Calculated properties

With vdW-DF2, we obtain for the methanol/Rh(111) adsorption system with a clean substrate surface (adsorbed as the whole molecule, 1.01 per square nanometre) a shortest bond from adsorbate O to surface Rh of 2.36 Å.